DFT results

1. Ti(0001) at a terrace loading of 0.8 I/nm², etch step *TiI + *I → TiI2(g) (the Ti is an adatom, and takes I from the terrace), 1.19 nm² cell: r²SCAN+rVV10 (remark: r2SCAN+rVV10's magnetism here may be an artefact; the saddle may be that of another motion) Ti-I distance at the transition state (a bond that the reaction forms) 3.90 Å, Ti-I distance at the transition state (a bond that the reaction breaks, shorter of two) 2.83 Å, Ti-I distance at the transition state (a bond that the reaction breaks, longer of two) 3.59 Å, lower bound on the transition state's imaginary frequency 26 cm-1